Calculated properties

molybdenum(IV) sulfide, nanosheet
functional: rSCAN
ionisation energy: 6.2 eV

ordered In0.5Ga0.5S0.5Se0.5, nanosheet, bilayer, 180° twist, Se on top of Ga
functional: LDA
ionisation energy: 5.9 eV

cadmium(II) chloride, nanosheet, bilayer, 180° twist, Cl on top of Cd
functional: HSE06@PBE
ionisation energy: 8.9 eV

HfSe2, sheet, two layers, parallel, Se over a deeper Se
functional: revTPSS
ionisation energy: 5.5 eV

tungsten telluride, nanosheet, 2L, θ = 0°, Te-over-hollow registry
functional: rev-vdW-DF2
remark: doubtful
ionisation energy: 4.9 eV

WSTe, nanosheet, 2L, parallel, top-layer S over bottom-layer W
functional: PBE+D3(BJ)
remark: doubtful
ionisation energy: 3.2 eV

tin(IV) sulfide, nanosheet, bilayer, parallel stacking, S above subsurface S
functional: r²SCAN+D3(BJ)
ionisation energy: 7.1 eV

germanium monoselenide, nanosheet, parallel-stacked bilayer, Ge on top of Ge
functional: HSE06@PBE
remark: doubtful
ionisation energy: 6.0 eV

ZrSeTe, sheet, two layers, turned 180°, Te over Zr
functional: PBE+D3(BJ)
remark: doubtful: the smearing may have much effect on the result
ionisation energy: 5.3 eV

WSeTe, nanosheet, bilayer, 180° twist, Se on top of Te
functional: LDA
remark: doubtful
ionisation energy: 4.2 eV

AsSbSe2Te, nanosheet
functional: PBEsol+D3(BJ)
remark: doubtful
ionisation energy: 5.5 eV

GaSe, sheet
functional: HSE06@PBE
ionisation energy: 6.3 eV

PtSSe, sheet, two layers, parallel, Se over S
functional: LDA
remark: doubtful
ionisation energy: 6.4 eV

BiAsSe2Te, nanosheet, 2L, parallel, top-layer Te over bottom-layer Se
functional: HSEsol
remark: doubtful
ionisation energy: 6.1 eV

bismuth(III) telluride, nanosheet
functional: r²SCAN+D3(BJ)
ionisation energy: 5.6 eV

Ga2TeSe, sheet
functional: PBE+D3
remark: doubtful
ionisation energy: 5.0 eV

BiSbSTe2, sheet
functional: PBE+D3(BJ)
remark: doubtful
ionisation energy: 6.0 eV

lead dichloride, nanosheet
functional: HSE06@PBE
ionisation energy: 8.0 eV

ordered In0.5Ga0.5Te, nanosheet, 180°-twisted bilayer, Te-on-Te stacking
functional: PBEsol+D4
remark: doubtful
ionisation energy: 5.0 eV

tungsten(IV) selenide, nanosheet
functional: LDA
ionisation energy: 5.4 eV

tungsten disulphide, nanosheet, parallel-stacked bilayer, S on top of S
functional: LDA
ionisation energy: 5.4 eV

GeSSe, nanosheet
functional: r²SCAN+D3(BJ)
remark: doubtful
ionisation energy: 6.3 eV

BiSbSe2Te, nanosheet, bilayer, 180° twist, Se on top of Te
functional: PBE+D3(BJ)
ionisation energy: 5.3 eV

SnSe2, sheet, two layers, parallel, Se over Se
functional: r²SCAN+D3(BJ)
ionisation energy: 6.3 eV